Relaxed structures from a DFT study of Cd on Al's site at the Al core of the 30° Shockley partial in AlP (F-43m)

They can include metastable forms and reference structures, such as a clean host or a free molecule. Learned potentials proposed many of the starting structures, and made any amorphous part.

The defect in the dipole's cell (Al287CdP288, charge +1), relaxed in r2SCAN:
576
Lattice="20.7067 -18.9869 0.9243 19.6401 18.9869 -0.847 0 0 15.4947" pbc="T T T"
P 12.066 9.079 -0.358
Al 27.741 9.874 -0.305
P 16.601 5.922 -0.195
P 23.321 5.914 -0.161
Al 18.842 6.704 -0.162
Al 25.547 6.708 -0.211
P 18.816 9.074 -0.182
P 25.518 9.074 -0.224
Al 14.319 9.861 -0.247
Al 21.053 9.86 -0.175
P 14.346 12.238 -0.228
Al 16.595 13.026 -0.157
Al 23.286 13.019 -0.176
P 21.158 2.753 -0.077
Al 23.384 3.545 -0.094
Al 16.669 3.556 -0.126
P 21.055 12.231 -0.148
P 16.66 15.4 -0.08
P 23.308 15.39 -0.106
Al 18.911 16.206 -0.055
Al 14.696 0.404 0.043
Al 21.278 0.386 0.044
P 12.533 -0.443 0.129
Al 19.189 -2.768 0.166
Al 25.925 -2.778 0.24
Al 12.556 -2.817 0.273
P 28.289 -6.718 0.381
Al 10.359 -6.076 0.447
P 30.548 -3.489 0.384
Al 30.534 -5.885 0.471
P 10.396 -3.751 0.451
P 8.101 -6.758 0.569
Al 5.883 -2.793 0.678
Al 32.822 -2.725 0.773
P 5.934 -0.41 0.81
Al 3.777 0.429 0.912
P 39.808 -0.405 1.008
P 32.984 -0.355 1.102
Al 37.59 0.399 1.06
P 4.09 2.784 1.153
Al 6.366 3.552 1.222
P 6.421 5.923 1.326
Al 33.312 3.619 1.394
P 33.352 5.98 1.444
Al 8.682 6.682 1.503
P 9.254 -0.591 1.611
P 11.03 2.715 1.609
P 31.08 2.931 1.57
Al 28.872 6.788 1.619
P 28.865 9.14 1.625
Al 10.942 9.892 1.558
Al 13.27 3.546 1.725
P 13.216 5.917 1.652
P 26.67 5.932 1.722
Al 15.464 6.703 1.728
P 15.45 9.076 1.701
Al 24.402 9.859 1.721
P 24.396 12.228 1.746
P 17.798 2.76 1.833
Al 20.033 3.546 1.849
Al 26.726 3.56 1.785
P 19.967 5.915 1.783
Al 22.201 6.702 1.776
P 22.171 9.072 1.759
Al 17.694 9.863 1.752
P 17.71 12.236 1.78
Al 19.95 13.027 1.798
P 28.992 -0.42 1.905
P 24.508 2.758 1.85
P 20.004 15.401 1.874
Al 22.24 16.206 1.856
P 15.723 -0.397 2.034
P 22.401 -0.411 1.997
Al 11.359 0.386 1.982
Al 17.946 0.396 1.992
Al 24.614 0.389 1.989
P 18.092 -16.214 2.107
Al 20.327 -15.414 2.076
P 20.321 -3.562 2.112
Al 15.852 -2.765 2.137
Al 22.553 -2.777 2.122
P 20.393 -13.043 2.159
Al 22.634 -12.255 2.171
Al 15.94 -12.232 2.214
P 15.941 -9.865 2.245
P 22.654 -9.883 2.202
Al 18.174 -9.083 2.202
Al 24.899 -9.1 2.247
P 18.149 -6.714 2.189
P 24.888 -6.727 2.223
Al 20.382 -5.931 2.176
P 13.634 -3.567 2.232
P 27.087 -3.565 2.209
Al 29.324 -2.742 2.249
Al 31.055 0.652 2.154
Al 13.676 -5.937 2.269
Al 27.132 -5.937 2.293
Al 9.224 -2.896 2.302
P 29.409 -9.915 2.387
Al 11.468 -9.098 2.377
P 11.454 -6.738 2.409
P 31.667 -6.702 2.434
Al 6.981 -5.977 2.517
Al 33.927 -5.94 2.619
P 6.998 -3.613 2.566
Al 7.244 0.397 2.62
P 33.98 -3.561 2.69
Al 36.252 -2.781 2.784
P 2.753 -0.405 2.858
Al 0.544 0.406 2.904
P 36.461 -0.411 2.97
Al 34.244 0.374 3.036
P 7.545 2.718 3.143
P 34.393 2.761 3.293
Al 32.24 6.754 3.402
Al 9.826 3.461 3.482
P 9.82 5.855 3.467
P 29.995 6.035 3.536
P 12.067 9.078 3.516
Al 30.032 3.688 3.55
Al 12.065 6.69 3.567
Al 14.318 9.864 3.625
Al 27.746 9.896 3.574
P 14.34 12.243 3.64
P 14.406 2.754 3.701
P 27.858 2.764 3.713
P 16.595 5.913 3.68
P 23.325 5.92 3.714
Al 18.837 6.702 3.712
Al 25.551 6.716 3.66
P 18.817 9.074 3.692
P 25.524 9.085 3.65
Al 21.055 9.864 3.698
P 21.066 12.238 3.725
Al 16.591 13.026 3.717
Al 23.301 13.031 3.697
P 21.164 2.757 3.797
Al 16.655 3.543 3.751
Al 23.388 3.551 3.778
P 16.648 15.4 3.795
P 23.358 15.409 3.766
Al 18.897 16.203 3.82
P 19.085 -0.403 3.928
P 25.748 -0.407 3.94
Al 14.538 0.395 3.936
Al 21.299 0.391 3.923
Al 27.967 0.38 3.878
P 21.436 -16.208 4.006
Al 23.684 -15.412 4.021
Al 19.202 -2.77 4.042
P 12.278 -0.407 4.048
Al 16.978 -15.417 4.057
P 17.041 -13.041 4.136
P 23.753 -13.04 4.11
Al 19.276 -12.249 4.103
P 19.29 -9.876 4.136
Al 21.529 -9.09 4.135
P 21.511 -6.718 4.12
Al 17.033 -5.93 4.128
Al 23.753 -5.936 4.146
P 16.978 -3.562 4.069
P 23.697 -3.565 4.077
Al 25.935 -2.771 4.115
Al 26.003 -12.257 4.177
P 26.035 -9.879 4.196
Al 14.828 -9.086 4.193
P 14.806 -6.721 4.188
P 30.572 -3.462 4.243
Al 12.491 -2.772 4.152
P 12.603 -9.879 4.279
Al 28.286 -9.092 4.3
P 28.298 -6.702 4.251
Al 10.305 -5.912 4.329
Al 30.543 -5.868 4.337
P 10.256 -3.506 4.341
P 8.092 -6.728 4.446
Al 5.958 -2.789 4.546
Al 32.869 -2.758 4.632
P 6.229 -0.413 4.637
Al 3.964 0.397 4.758
Al 31.138 0.651 4.764
P 39.76 -0.407 4.888
Al 37.552 0.402 4.935
P 33.207 -0.427 5.014
P 4.122 2.767 5.017
Al 6.385 3.542 5.078
P 6.43 5.918 5.187
Al 33.348 3.636 5.256
P 33.365 5.992 5.321
Al 8.686 6.685 5.369
Al 10.942 9.896 5.429
P 10.985 2.685 5.509
P 31.142 2.906 5.465
P 13.204 5.899 5.529
Al 28.879 6.772 5.485
P 28.868 9.127 5.494
Al 13.246 3.522 5.609
Al 26.727 3.561 5.633
P 26.672 5.932 5.591
Al 15.456 6.695 5.601
Al 22.198 6.704 5.647
P 15.446 9.07 5.571
P 22.168 9.072 5.632
Al 17.691 9.86 5.625
Al 24.398 9.857 5.594
P 24.39 12.224 5.625
P 17.8 2.761 5.703
P 24.512 2.758 5.721
Al 20.033 3.549 5.719
P 19.965 5.917 5.656
P 17.71 12.234 5.65
Al 19.951 13.028 5.668
P 20.007 15.402 5.739
Al 22.245 16.211 5.715
P 15.736 -0.404 5.844
P 29.213 -0.346 5.823
Al 17.95 0.396 5.835
Al 20.323 -15.41 5.949
P 22.421 -0.406 5.878
Al 24.64 0.391 5.86
P 18.086 -16.211 5.977
P 20.391 -13.038 6.032
Al 22.632 -12.244 6.045
P 20.328 -3.558 5.992
Al 15.851 -2.771 5.992
Al 22.561 -2.773 5.997
Al 15.952 -12.224 6.087
P 15.946 -9.859 6.124
P 22.658 -9.872 6.075
Al 18.178 -9.078 6.078
Al 24.904 -9.088 6.122
P 18.152 -6.71 6.069
P 24.902 -6.712 6.096
Al 13.679 -5.946 6.124
Al 20.387 -5.927 6.052
P 13.634 -3.577 6.063
P 27.123 -3.538 6.077
Al 29.367 -2.703 6.115
Al 11.236 0.376 6.067
Al 11.468 -9.107 6.214
P 11.456 -6.748 6.211
Al 27.149 -5.918 6.164
P 29.411 -9.912 6.257
P 31.667 -6.698 6.304
Al 6.974 -5.983 6.405
Al 9.196 -2.889 6.404
Al 33.93 -5.951 6.499
P 6.974 -3.624 6.481
P 33.986 -3.574 6.576
Al 36.256 -2.782 6.668
P 2.778 -0.397 6.662
Al 0.563 0.407 6.734
Al 7.119 0.42 6.71
P 36.474 -0.411 6.879
Al 34.284 0.43 6.928
P 7.506 2.754 7.039
P 9.207 -0.581 7.083
P 34.418 2.794 7.171
P 9.812 5.869 7.341
Al 32.241 6.772 7.271
Al 9.802 3.481 7.37
Al 30.013 3.657 7.389
P 30.007 6.009 7.404
Al 12.061 6.693 7.44
P 12.066 9.081 7.388
Al 27.738 9.878 7.441
Al 25.544 6.708 7.53
P 25.517 9.074 7.522
Al 14.321 9.858 7.499
P 14.348 12.234 7.515
P 14.43 2.759 7.571
P 27.839 2.789 7.587
Al 23.383 3.549 7.645
Al 16.666 3.557 7.62
P 16.599 5.924 7.553
P 23.318 5.917 7.585
Al 18.84 6.706 7.585
P 18.814 9.076 7.566
Al 21.051 9.861 7.572
P 21.053 12.232 7.601
Al 16.597 13.025 7.59
Al 23.284 13.02 7.572
P 23.307 15.391 7.642
Al 28.012 0.43 7.711
P 21.158 2.756 7.668
P 16.663 15.4 7.67
Al 18.915 16.206 7.693
P 19.052 -0.399 7.801
P 25.804 -0.4 7.802
Al 14.692 0.404 7.79
Al 21.278 0.388 7.789
P 21.442 -16.208 7.871
Al 17.007 -15.404 7.936
Al 23.692 -15.413 7.881
P 16.961 -3.554 7.943
P 23.715 -3.556 7.95
Al 19.19 -2.766 7.913
P 12.531 -0.443 7.876
P 17.05 -13.032 8.012
P 23.757 -13.041 7.974
Al 26.009 -12.265 8.044
Al 19.284 -12.242 7.979
P 19.297 -9.871 8.01
Al 21.535 -9.084 8.01
P 21.521 -6.713 7.993
Al 17.023 -5.924 8.002
Al 23.762 -5.929 8.019
Al 12.555 -2.817 8.02
Al 25.958 -2.768 7.984
P 26.037 -9.885 8.067
Al 14.82 -9.078 8.067
P 14.791 -6.71 8.064
P 28.296 -6.705 8.125
P 30.561 -3.476 8.122
P 12.584 -9.851 8.153
Al 28.286 -9.097 8.172
Al 10.358 -6.075 8.193
Al 30.542 -5.883 8.214
P 10.395 -3.751 8.199
P 8.099 -6.756 8.317
Al 5.881 -2.791 8.427
Al 32.844 -2.787 8.502
P 5.933 -0.408 8.559
Al 3.777 0.43 8.661
P 33.104 -0.406 8.822
P 39.826 -0.406 8.756
Al 37.617 0.406 8.805
P 4.089 2.785 8.901
Al 6.365 3.552 8.969
Al 33.372 3.644 9.134
P 6.42 5.924 9.072
P 33.359 5.995 9.19
Al 8.682 6.683 9.249
Al 31.115 0.648 9.261
P 31.127 2.937 9.344
Al 28.876 6.777 9.346
Al 10.941 9.891 9.305
P 9.253 -0.591 9.359
P 11.03 2.715 9.356
P 13.215 5.918 9.399
P 15.448 9.078 9.45
P 28.867 9.131 9.362
Al 13.27 3.547 9.473
Al 26.713 3.569 9.523
P 19.964 5.917 9.53
P 26.67 5.936 9.463
Al 15.463 6.705 9.477
Al 22.197 6.704 9.522
P 22.169 9.073 9.506
Al 17.693 9.863 9.501
Al 24.4 9.86 9.467
P 17.708 12.237 9.53
P 24.395 12.228 9.493
Al 19.949 13.028 9.547
P 17.796 2.761 9.579
P 24.504 2.759 9.588
Al 20.03 3.549 9.593
P 20.002 15.401 9.625
Al 22.239 16.206 9.606
P 22.42 -0.407 9.729
P 29.119 -0.387 9.737
Al 11.358 0.386 9.73
Al 17.941 0.397 9.736
Al 24.638 0.392 9.709
Al 20.337 -15.41 9.824
P 15.72 -0.397 9.78
P 18.102 -16.207 9.857
P 20.398 -13.038 9.906
Al 22.639 -12.25 9.918
P 22.66 -9.876 9.948
Al 18.178 -9.079 9.949
P 18.152 -6.71 9.935
Al 20.387 -5.927 9.921
P 20.328 -3.558 9.856
Al 15.851 -2.765 9.883
Al 22.562 -2.774 9.865
Al 15.952 -12.224 9.962
P 15.945 -9.86 9.991
Al 24.905 -9.092 9.994
P 24.9 -6.715 9.97
Al 13.675 -5.939 10.014
Al 27.147 -5.926 10.043
P 13.633 -3.568 9.978
P 27.119 -3.544 9.96
Al 9.224 -2.896 10.05
Al 29.374 -2.762 10.022
P 29.408 -9.914 10.132
Al 11.468 -9.1 10.12
P 11.454 -6.741 10.154
P 31.666 -6.703 10.182
Al 6.98 -5.976 10.264
P 6.997 -3.611 10.313
Al 33.93 -5.955 10.365
P 33.985 -3.58 10.437
Al 7.244 0.397 10.369
Al 36.252 -2.783 10.532
P 2.753 -0.405 10.609
P 36.471 -0.407 10.703
Al 0.544 0.406 10.659
Al 34.284 0.433 10.791
P 7.545 2.718 10.89
P 34.406 2.8 11.054
Al 9.826 3.461 11.229
P 9.819 5.855 11.213
Al 32.246 6.757 11.154
Al 29.982 3.691 11.314
P 29.996 6.034 11.264
Al 12.064 6.689 11.315
P 12.065 9.077 11.264
Al 27.748 9.892 11.313
P 14.406 2.755 11.448
P 16.595 5.914 11.428
Al 25.548 6.718 11.405
P 18.816 9.074 11.44
P 25.524 9.086 11.394
Al 14.316 9.865 11.376
Al 21.055 9.863 11.446
P 14.336 12.245 11.396
Al 23.3 13.031 11.445
P 21.16 2.757 11.539
P 27.822 2.78 11.463
Al 16.656 3.544 11.498
Al 23.382 3.552 11.519
P 23.324 5.92 11.457
Al 18.837 6.702 11.461
P 21.066 12.238 11.474
Al 16.587 13.028 11.466
P 16.64 15.404 11.548
P 23.358 15.408 11.514
Al 18.892 16.203 11.57
P 19.084 -0.403 11.666
P 25.738 -0.412 11.664
Al 14.538 0.395 11.684
Al 21.298 0.39 11.654
Al 27.934 0.417 11.659
P 21.436 -16.209 11.757
Al 16.999 -15.403 11.811
Al 23.684 -15.413 11.77
P 16.978 -3.561 11.814
P 23.698 -3.566 11.821
Al 19.202 -2.77 11.785
P 12.278 -0.407 11.796
P 17.049 -13.03 11.886
P 23.752 -13.042 11.858
Al 26.003 -12.26 11.924
Al 19.283 -12.243 11.85
P 19.292 -9.871 11.883
P 26.033 -9.883 11.943
Al 14.829 -9.084 11.941
Al 21.531 -9.088 11.882
P 14.806 -6.72 11.934
P 21.511 -6.717 11.865
Al 17.033 -5.929 11.874
Al 23.753 -5.938 11.893
Al 12.492 -2.772 11.899
Al 25.938 -2.779 11.866
P 12.601 -9.877 12.025
Al 28.284 -9.099 12.047
P 28.294 -6.711 12.002
P 30.571 -3.48 12.02
Al 10.305 -5.914 12.075
Al 30.541 -5.883 12.094
P 10.257 -3.508 12.087
P 8.093 -6.731 12.189
Al 5.958 -2.789 12.295
Al 32.875 -2.778 12.382
P 6.228 -0.414 12.386
Al 3.964 0.396 12.509
P 39.746 -0.407 12.638
P 33.242 -0.463 12.673
Al 37.535 0.401 12.694
P 4.121 2.765 12.766
Al 6.384 3.541 12.826
P 6.429 5.916 12.934
Al 33.347 3.671 13.026
P 33.376 6.022 13.076
Al 8.685 6.682 13.116
P 31.119 3.058 13.219
Al 28.878 6.774 13.229
P 28.867 9.129 13.234
Al 10.941 9.89 13.179
Cd 31.105 0.6 13.252
P 10.986 2.685 13.256
P 13.204 5.899 13.277
P 26.667 5.939 13.336
Al 15.456 6.695 13.35
P 15.445 9.07 13.321
Al 24.4 9.855 13.342
P 17.802 2.76 13.45
Al 13.247 3.522 13.357
Al 26.702 3.572 13.401
P 19.968 5.915 13.403
Al 22.201 6.701 13.395
P 22.17 9.07 13.379
Al 17.691 9.86 13.373
P 17.709 12.235 13.398
P 24.392 12.222 13.372
Al 19.95 13.027 13.416
P 24.494 2.756 13.463
Al 20.035 3.547 13.467
P 20.006 15.402 13.486
Al 22.243 16.21 13.463
P 28.945 -0.47 13.61
P 15.739 -0.404 13.591
P 22.398 -0.411 13.61
Al 17.954 0.395 13.579
Al 24.61 0.387 13.592
P 18.082 -16.214 13.733
Al 20.32 -15.414 13.701
P 20.322 -3.56 13.736
Al 15.852 -2.771 13.739
Al 22.554 -2.777 13.742
P 20.387 -13.043 13.781
Al 22.627 -12.252 13.793
Al 15.961 -12.209 13.84
P 22.649 -9.882 13.822
Al 18.181 -9.074 13.826
P 18.151 -6.707 13.815
P 24.88 -6.735 13.844
Al 20.385 -5.928 13.798
P 13.635 -3.577 13.81
P 27.077 -3.59 13.834
Al 11.238 0.376 13.815
P 15.95 -9.848 13.872
Al 24.894 -9.105 13.87
Al 27.124 -5.955 13.918
Al 13.679 -5.945 13.871
Al 29.314 -2.775 13.891
P 29.409 -9.916 14.005
Al 11.468 -9.106 13.963
P 11.456 -6.748 13.958
P 31.664 -6.706 14.059
Al 6.976 -5.987 14.15
P 6.976 -3.627 14.227
Al 9.197 -2.891 14.151
Al 33.922 -5.944 14.256
P 33.968 -3.569 14.347
Al 36.237 -2.781 14.42
P 2.772 -0.398 14.41
Al 0.554 0.404 14.484
Al 7.121 0.419 14.458
P 36.43 -0.408 14.631
Al 34.216 0.406 14.693
P 9.208 -0.582 14.83
P 7.506 2.754 14.787
P 34.393 2.78 14.924
Al 32.232 6.776 15.03
Al 9.803 3.48 15.117
P 9.812 5.868 15.09
Al 29.981 3.697 15.164
P 29.986 6.047 15.165
Al 12.061 6.692 15.189
P 14.431 2.758 15.318
P 27.816 2.781 15.327
P 19.052 -0.4 15.548
Al 27.885 0.408 15.486
P 21.44 -16.211 15.621
Al 23.689 -15.416 15.63
P 25.694 -0.415 15.553
Al 16.981 -15.413 15.687
P 23.754 -13.045 15.723
Al 19.277 -12.249 15.728
P 21.509 -6.722 15.741
P 16.96 -3.554 15.691
P 23.689 -3.571 15.697
P 17.044 -13.039 15.761
Al 26.007 -12.271 15.792
P 19.291 -9.877 15.758
P 26.033 -9.893 15.816
Al 14.818 -9.075 15.817
Al 21.528 -9.093 15.758
P 14.791 -6.708 15.813
Al 17.022 -5.924 15.75
Al 23.748 -5.941 15.768
P 12.583 -9.847 15.904
Al 28.283 -9.105 15.922
